{"formula": "CaInPb", "sg": "P63/mmc", "case": "at 2 GPa", "xc": "PBEsol", "density of electronic states g(E) within roughly 0.2 eV on either side of the Fermi level [states/eV per atom]": 0.427}
{"formula": "tetragonal Ag4Al5Cu", "sg": "P4/mmm", "xc": "MACE-MPA-0 (machine-learned potential)", "lowest optical phonon frequency at Γ (imaginary shown as negative) [cm⁻¹]": 21.95}
{"formula": "orthorhombic BaEr2O5Pd", "sg": "Immm", "xc": "HSEsol", "calculated E_g [eV]": 0.00}
{"formula": "monoclinic C3H6S", "sg": "P2_1/c", "xc": "HSE06+D3(BJ)", "remark": "doubtful", "m_e* [mₑ]": 3.93}
{"formula": "CsMg2Cd2As3", "sg": "P-4m2", "xc": "PET-MAD-S 1.6+D3(BJ) (machine-learned potential)", "remark": "without LO-TO splitting", "maximum zone-center phonon frequency (no LO-TO splitting) [cm⁻¹]": 271}
{"formula": "monoclinic Cu2O10P2U", "sg": "C2/m", "xc": "PBEsol", "formation energy [eV per atom]": -2.04}
{"formula": "monoclinic La2O7Zr2", "sg": "C2/m", "case": "(001)-plane biaxial strain: +1.5%", "xc": "HSE06+BSE", "refractive index at 589 nm including excitonic effects": 1.989}
{"formula": "cubic K3MoS4", "sg": "I-43m", "xc": "MACE-MPA-0 (machine-learned potential)", "formation energy [eV per atom]": -0.98}
{"formula": "monoclinic ordered As2Te1.5S1.5", "sg": "Cm", "xc": "MACE-MPA-0+D3(BJ) (machine-learned potential)", "cell volume per atom [Å³/atom]": 25.4}
{"formula": "rock-salt AsGa", "expt.": "AsGa (phase not stated): bulk modulus = 75.5 GPa (298 K, cubic, from single-crystal elastic constants)", "xc": "PET-MAD-S 1.6 (machine-learned potential)", "bulk modulus [GPa]": 82}
{"formula": "TaCoNi2Al4", "sg": "P4/mmm", "xc": "PET-OMat-S (machine-learned potential)", "elastic stiffness constant C44 [GPa]": 101.5, "Voigt-Reuss-Hill Poisson ratio ν_VRH": 0.303, "longitudinal wave velocity of the polycrystalline aggregate [km/s]": 5.716, "S-wave velocity of the polycrystalline material [km/s]": 3.036, "Debye temperature from elastic constants [K]": 426.1}
{"formula": "rhombohedral C12H12CrO6", "sg": "R3", "xc": "r²SCAN+D3(BJ)", "remark": "doubtful: the result may have an error that comes from the set-up or the analysis", "m_e* [mₑ]": 5.33}